Q: What does r²SCAN give for a single O vacancy in the near-interface region of an amorphous Al2O3/(-201)-oriented β-Ga2O3 structure (3.3 Å from interface 1 on the β-Ga2O3 side) (remark: one site in one model; shallow levels aren't counted)?
A: The stable charge with the Fermi level at the VBM of β-Ga2O3 is 2 e and the stable charge state at E_F = CBM of β-Ga2O3 is 0.00 e.